First-principles data

Formula  Functional  Remark  Result
NbPd3(001) [I4/mmm] on top of PdS2(001) [Pbca]  r2SCAN+rVV10  -  shortest interatomic distance across the interface 2.42 Å; interface dipole potential step ΔV 0.06 eV
Ni(100) [Fm-3m] on top of Sr3Ti2O7(001) [I4/mmm]  r2SCAN+rVV10  -  shortest interatomic distance across the interface 2.01 Å; interface dipole potential step ΔV 3.15 eV
CrB4(001) [Pnnm] on top of CdSe(110) [F-43m]  r2SCAN+rVV10  -  shortest interatomic distance across the interface 2.08 Å; interface dipole potential step ΔV 0.13 eV
Fd-3m ZnAl2S4(100) on P42/mnm RuIn3(001)  r2SCAN+rVV10  -  ideal work of separation 1.54 J/m2; shortest interatomic distance across the interface 2.44 Å; interface dipole potential step ΔV 1.59 eV
WN(10-10) [P-6m2] on top of LuRh2(110) [Fd-3m]  r2SCAN+rVV10  -  ideal work of separation 3.13 J/m2; shortest interatomic distance across the interface 2.02 Å; work function difference (WN minus LuRh2) 1.48 eV
crystalline W3Ni on an a-ZrO2 substrate, with 7 O/nm² at the interface  r²SCAN  a learned potential made the glass; this method failed its lab check  EWF 4.549 eV
La2SiO5(−101) covered by Sr(001)  r2SCAN+rVV10 with HSE06 band edges  -  n-type SBH 1.35 eV
Ba0.5Ca0.5Sn0.75Ti0.25O3–Ba0.5Sr0.5Hf0.5Ge0.5O3 heterointerface, strained to Ba0.5Ca0.5Sn0.75Ti0.25O3 (001)  a dielectric-dependent hybrid with spin–orbit coupling  -  hole barrier from Ba0.5Ca0.5Sn0.75Ti0.25O3 into Ba0.5Sr0.5Hf0.5Ge0.5O3 -0.125 eV; theoretical bandgap of Ba0.5Ca0.5Sn0.75Ti0.25O3 4.977 eV; theoretical bandgap of Ba0.5Sr0.5Hf0.5Ge0.5O3 6.703 eV
largely disordered Ir3Lu on amorphous Al2O3 with 7 O/nm² between them  r2SCAN with HSE06 band edges  a learned potential made the glass; doubtful  p-type SBH 3.371 eV
film of Fe3Si(110) [Fm-3m] on AlGaAs2(100) [P-4m2] [zincblende (110)]  r2SCAN+rVV10 with HSE06 band edges  this method failed a lab check: a barrier's change between two metals on one substrate  n-type SBH 0.50 eV; p-type SBH 1.25 eV
Gd3NbO7(100) [Cmcm] on top of AlSb(110) [F-43m]  r2SCAN+rVV10  -  ideal work of separation 1.59 J/m2; shortest interatomic distance across the interface 1.75 Å; interface dipole potential step ΔV -3.00 eV
HfZrO4(101) [P-1] [baddeleyite (-101)] on top of ScF3(110) [Pm-3m]  r2SCAN+rVV10  -  ideal work of separation 1.82 J/m2; shortest interatomic distance across the interface 1.94 Å; interface dipole potential step ΔV -1.77 eV
Pt(111) contact to ML BiOCl  r2SCAN+rVV10  -  unrelaxed W_sep 0.460 J/m2; sheet-to-surface distance 2.937 Å; WF of the contact 5.866 eV; VL shift on addition of the two-dimensional layer -0.661 eV
film of TiW(110) [Fd-3m] [bcc (110)] on Rb2S5(001) [P212121]  r2SCAN+rVV10 with HSE06 band edges  this method failed a lab check: a barrier's change between two metals on one substrate  n-type SBH 1.09 eV; p-type SBH 1.67 eV
Pnma Pt3Ge2(100) on R-3m BaGeF6(10-10)  r2SCAN+rVV10  this method failed a lab check: work of separation  ideal work of separation 0.40 J/m2
HfTe3(001) [P21/m] on top of Pt2B(0001) [P63/mmc]  r2SCAN+rVV10  -  ideal work of separation 1.56 J/m2; shortest interatomic distance across the interface 2.68 Å; work function difference (HfTe3 minus Pt2B) -0.59 eV